DFT results

gas-phase reaction CH3C(O)OH + cyclo[CH2SiH2CH2SiH2] → CH3SiH2CH2SiH2OC(CH3)O, second reactant: a molecular model of a carbosilane ring of two Si; surface modeled: a low-k organosilicate | ωB97X-D3(BJ) | net atomic charge on the product's reaction-site Si from Hirshfeld population analysis 0.40 e
CHOH* → CH* + OH* on W(110) | harmonic transition-state theory on optB88-vdW//rev-vdW-DF2 (remark: the same calculation in rev-vdW-DF2 missed its lab check on barriers) | log10 of the forward rate constant in s⁻¹ at 200 °C 13.0 | log10 of the forward rate constant in s⁻¹ at 300 °C 13.1 | log10 of the forward rate constant in s⁻¹ at 400 °C 13.1 | log10 of the backward rate constant in site⁻¹ s⁻¹ at 300 °C and unit coverages -6.7
bare (10-10) surface of wurtzite ZnO, ligand transfer O* + TiF4 → O-TiF3* + F*, which hands F to a top Zn atom (originally bonded to 3 O), in-plane supercell area: 1.34 nm2 | r2SCAN+rVV10 (remark: not checked against measurements; a higher saddle may lie on the way; the ligand ends on another atom; the saddle may be that of another motion) | activation energy Ea, referenced to the adsorbed state 0.91 eV | energy of the TS referenced to the separated reactants -1.57 eV | barrier height for the reverse reaction 0.85 eV
hydroxylated monoclinic HfO2(-111), with 2.3 terminal OH and 2.3 bridging OH per nm², band of the rock of CH2 bonded to C and Zn (one mode per cell) at the reacting site after the step O-H* + ZnEt2 → O-ZnEt* + C2H6, 1.3 nm² cell | PBEsol (remark: not checked against measurements; the product may have lower forms) | surface-normal component of the infrared intensity per cell 13 km/mol
gaseous GeI2, name: diiodogermylene | binary-encounter-Bethe (BEB) theory on Hartree-Fock orbitals with an ωB97M-V threshold (remark: not checked against measurements) | Maxwellian electron-impact ionization rate coefficient at Te = 2 eV 9e-16 m³/s | Maxwellian electron-impact ionization rate coefficient at Te = 3 eV 6.2e-15 m³/s | Maxwellian electron-impact ionization rate coefficient at Te = 5 eV 3.3e-14 m³/s | Maxwellian electron-impact ionization rate coefficient at Te = 10 eV 1.4e-13 m³/s
gas-phase reaction SiH3(StBu) → SiH2 + tBuSH | PBE0-D3(BJ) | magnitude of the imaginary frequency at the transition state 882 cm-1 | transition-state Si-H bond length (bond being broken) 1.661 Å | transition-state Si-S bond length (bond being broken) 2.422 Å | interatomic distance between sulfur and hydrogen in the transition state, for the bond that forms 1.591 Å
clean Mo(110), reaction F* + SiMe3* → SiMe3F (ligand's removal by a reducing agent's fragment; following SiMe3F → SiMe3* + F*; the grafted Si is bonded to three Mo of the surface), 1.12 nm² simulation cell | RPBE//r2SCAN+rVV10 (remark: not checked against measurements) | reaction barrier 1.19 eV | activation energy of the reverse reaction starting from the adsorbed products 1.16 eV | effective energy barrier including the desorption step (largest climb from any state to any later state) 1.19 eV
the reaction SiHF* → SiF* + H* on Rh(211) | non-spin-polarized r2SCAN+rVV10//rev-vdW-DF2 (remark: the same calculation in rev-vdW-DF2 missed its lab check; these minima needn't be the lowest) | activation barrier of the forward step, referenced to the local minimum just before the saddle point 0.102 eV | reverse activation energy relative to the adjacent product-side local minimum 0.482 eV